DFT results

| crystal | case | method | shortest Br-F distance (center to ligand) [Å] | longest Br-F distance (center to ligand) [Å] | smallest F-Br-F angle [degrees] | largest F-Br-F angle [degrees] |
|---|---|---|---|---|---|---|
| gaseous BrF3⁺ | doublet, cation of: bromine trifluoride | ωB97X-D3(BJ) | 1.671 | 1.727 | 88 | 154 |